First-principles data

Calculations on HgNO3 (space group P-1) with r2SCAN+rVV10 yield a magnetization M of 0.00 μB/atom.